First-principles data

* MoO$_2$F(ads) on Mo(110): detailed balance with unit sticking on optB88-vdW//rev-vdW-DF2 (remark: the same calculation in rev-vdW-DF2 missed its lab check on binding energies) log10(k$_d$/s⁻¹) for desorption at 200 °C -37.4, log10(k$_d$/s⁻¹) for desorption at 300 °C -27.7, log10(k$_d$/s⁻¹) for desorption at 400 °C -21.0